formula	case	functional	remark	lower limit of the decimal logarithm of the uptake rate on Ru(0001) relative to that on bare HfO2 at 250 °C	upper limit of log10[r(Ru(0001))/r(bare HfO2)] at 250 °C
bare Ru(0001) against bare a-HfO2	initial uptake of (1-ethyl-1,4-cyclohexadiene)(ethylbenzene)ruthenium with no inhibitor, precursor at 10 Pa	transition-state theory on optB88-vdW//r2SCAN+rVV10 (no better than guessing on published processes)	r2SCAN+rVV10 missed its lab check on sticking probabilities; first steps on ideal surfaces, not a film's selectivity; one patch of a glass that a learned potential made; the limits are for a further step that takes 1 s or no time; this approach missed its lab check on selectivity; uptake on Ru(0001) may be too high; uptake on bare HfO2 is rough	0.0	1.9